Calculated properties

At the HSE06+SOC level, CB electrons in AgGaOS (P2_1/c) shows a S (900 K, doping 1e+18 cm⁻³) of -492 μV K⁻¹, a S (900 K, doping 1e+19 cm⁻³) of -297 μV K⁻¹ and a S (900 K, doping 1e+20 cm⁻³) of -131 μV K⁻¹.

According to r2SCAN+U, Ba3MnSb2O9 (P-3m1) (T = 600 K) has an a-axis lattice thermal conductivity of 2.5 W/m·K, a lattice thermal conductivity along the b axis of 2.5 W/m·K and a c-axis phonon thermal conductivity kph of 2.1 W/m·K.

According to DFT (r2SCAN), Cd4Al6O12S (I-43m) has a high-frequency edge of the phonon DOS of 893 cm^-1, a maximum longitudinal phonon frequency at the Gamma point of 893 cm^-1, a mean phonon frequency of 411 cm^-1, a ΘD from the first moment of the phonon DOS of 789 K, a largest phonon band gap of 34 cm^-1 and a zero-point energy (ZPE) of 76.5 meV atom⁻¹.

According to DFT (r2SCAN), Y3Ni2Ge3 (Cmcm) has a λ of 0.28, a partial λ of the lowest three phonon branches relative to λ_tot of 10 %, a critical temperature for superconductivity of 0.00 K, a Tc (anisotropic) of 0.00 K, a Sommerfeld constant γ including the electron-phonon factor (1 + λ) of 7.2 mJ/(K² mol of formula units) and a N(EF) for both spins of 0.30 per eV per atom.

According to DFT (r2SCAN), LiBaF3 (Pm-3m) has a static dielectric constant ε0 of 13. In the lab, LiBaF3 (Pm-3m) shows a static permittivity of 11.71 (cubic).

At the r2SCAN+SOC level, holes in the valence band of C6H12CaO14P2 (P-1) (remark: The holes are so heavy that they may hop rather than move in bands, which the calculation assumes) shows a S (900 K, doping 1e+18 cm⁻³) of 811 μV K⁻¹, a S (900 K, doping 1e+19 cm⁻³) of 613 μV K⁻¹, a S (900 K, doping 1e+20 cm⁻³) of 414 μV K⁻¹ and a S (900 K, doping 1e+21 cm⁻³) of 209 μV K⁻¹.

At the r2SCAN+rVV10 level, Rb4La3YS8 (R-3m) (T = 300 K) shows a lattice contribution to the thermal conductivity of 2.8 W/m·K, an isotopically pure κph of 2.8 W/m·K, a lattice thermal conductivity at a grain size of 100 nm of 1.9 W/m·K, a thermal diffusivity α (lattice only) of 2.1 mm²/s, a volumetric heat capacity at constant volume of 1.33 MJ/(m³ K) and an anharmonic phonon line width in % of frequency (heat-capacity-weighted average) of 2.0.

At the r2SCAN+rVV10 level, SiTeS (P21/c) (at 300 K) shows a median vg of heat-carrying phonons along the direction of lowest κ of 1.2 km s⁻¹ and a median phonon scattering time for heat-carrying modes in the direction of poorest heat conduction of 17 ps.